Calculated properties

GdLuO3 (Pnma)
functional: PBE
mass density: 8.977 g cm⁻³
avg. NN distance rNN: 2.222 Å
lattice parameter a: 5.934 Å
b-axis length: 8.359 Å
unit-cell edge length c: 5.671 Å
avg. distance from Lu to its 6 NNs: 2.228 Å

ZrSi₅C₆ (R3), neutral V_Si (site 3 of 3), simulation box of 24 atoms
functional: revPBE
highest spin magnetic moment among all atomic sites: 0.314 μB